Computed values

| compound | theory | remark | result |
|---|---|---|---|
| single Ru adatom on the Ru_0.75Sb_0.25 surface alloy on Ru(0001) (alloyed in the top layer only) | RPBE | not checked against measurements; functionals disagree on its spin; the added element's arrangement is assumed | hopping diffusion barrier E_hop along the lowest-barrier direction 0.587 eV; energy barrier for the exchange mechanism with a surface atom 0.651 eV |
| a single Cu adatom on Cu(111) with Ta in a quarter of its top layer | RPBE | not checked against measurements; the added element's arrangement is assumed | hopping diffusion barrier E_hop along the lowest-barrier direction 0.164 eV; energy barrier for the exchange mechanism with a surface atom 0.340 eV |
| a single Cu adatom on W(110) with Ni in a quarter of its top layer | GGA-PBEsol | not checked against measurements; the added element's arrangement is assumed | hopping diffusion barrier E_hop along the lowest-barrier direction 0.548 eV |